Computed values

standard-density a-SiO2 network prepared by the bond-switch technique, one Ne atom, transition state at a single cell's bottleneck: centre to nearest atom of the empty glass 2.15 Å, ring composition 8 Si and 8 O, shortest guest–glass separation Ne···O 2.43 Å / r²SCAN+rVV10 (remark: the glass is a bond-switching model) / maximum guest harmonic frequency in the frozen-host approximation: 270 cm^-1 / 2nd largest harmonic wavenumber of the guest species with the host immobilized: 110 cm^-1
organosilicate glass (SiCOH) with two methyl groups to three Si (modelled as Si27C18O45H54), one H2O molecule, at one cell's bottleneck, centred 2.19 Å from the nearest atom of the undisturbed glass, closest contact H to H 2.23 Å, at the transition state / r²SCAN+rVV10 (remark: the glass is a bond-switching model; a lower path may be missing; the top is approximate, as no saddle converged) / maximum guest harmonic frequency in the frozen-host approximation: 3880 cm^-1 / 2nd largest harmonic wavenumber of the guest species with the host immobilized: 3770 cm^-1 / 3rd highest harmonic eigenfrequency of the guest with the glass immobilised: 1600 cm^-1 / rigid-host harmonic frequency ω of guest mode 4 (in descending order of frequency): 230 cm^-1 / rigid-host harmonic frequency ω of guest mode 5 (in descending order of frequency): 130 cm^-1 / rigid-host harmonic frequency ω of guest mode 6 (in descending order of frequency): 90 cm^-1